Simulation summary

ScWN3 (space group #161) by HSE06 → computed band gap 2.45 eV